First-principles data

Q: What does r²SCAN give for ScY2Ba4SbSe10 [#8]?
A: The CBM effective mass is 0.50 m_0.

Q: What does GGA-PBEsol give for YMgKH6 [#156]?
A: The CBM effective mass is 0.54 m_0.

Task: estimate the rev-vdW-DF2 result for Ge2BiSb3S8 [#160] (remark: doubtful: the gap is so narrow that the bands may be inverted).
Answer: CBM effective mass 0.63 m_0

Q: What does GGA-PBE give for La2SO6 [#15] (+1.6% biaxial strain in the (010) plane)?
A: The CBM effective mass is 2.18 m_0.

Q: What does PBE+D3(BJ) give for BiSbSe2Te [#160]?
A: The CBM effective mass is 0.18 m_0.

Q: What does GGA-PBEsol give for Al2AsSb [R3m]?
A: The CBM effective mass is 0.10 m_0.

Q: What does GGA-PBEsol give for Sn3GeSi2N8 [Pm] (+3% biaxial strain in the (001) plane, other dimensions held)?
A: The CBM effective mass is 0.21 m_0.

Task: estimate the GLLB-SC result for silicon(IV) oxide [#20].
Answer: CBM effective mass 0.59 m_0
In experiments on SiO2 (amorphous), the electron mass is 0.5 m_e (film, tunnelling effective mass, thermally grown thin oxide, Fowler-Nordheim tunnelling).

Q: What does GFN1-xTB (tight binding) give for GeSi5N8 [#6] (+1.5% biaxial strain in the (001) plane)?
A: The CBM effective mass is 0.96 m_0.

Q: What does r²SCAN give for a sheet of In2TeSe?
A: The CBM effective mass is 0.19 m_0.

Task: estimate the GGA-PBEsol result for Zr2SrBaO6 [#38] (+0.5% uniaxial strain along [001]).
Answer: CBM effective mass 0.54 m_0

Task: estimate the optB88-vdW result for LuGaAl2O6 [C2/m].
Answer: CBM effective mass 0.39 m_0